First-principles data

With DFT-r2SCAN, we obtain for LaAgMgAl4 [P4/mmm] (with the lattice vectors of LaAgMgIn4) a lowest optical phonon frequency at Γ (imaginary shown as negative) of 56.22 cm^-1.